First-principles data

Q: What does DFT-HSE06 give for the (100) surface of Ti4CuBi2 (I4/mcm) (10.5 Å film)?
A: The D(E) averaged from about 0.2 eV below to about 0.2 eV above E_F is 0.757 states/eV per atom.